DFT results

| Crystal | Space group | System | Method | Remark | Result |
|---|---|---|---|---|---|
| Nd2SmPa3O12 | Imma | - | r2SCAN | 4f moments left out | net spin moment 0.00 Bohr magnetons per atom |
| SnCl₄(100) surface | P2₁/c, no. 14 | - | r²SCAN+rVV10 | - | surface energy 0.10 J/m² |
| ordered Li₂Hf₀.₇₅Ti₀.₂₅N₂ | Pm, no. 6 | neutral missing N atom, μ_N at the N-rich limit | r2SCAN | - | defect formation enthalpy ΔHf 4.04 eV |
| Zr₄Pt₁₃Au₃ | Pmm2, no. 25 | - | r2SCAN | - | formation energy -0.88 eV per atom |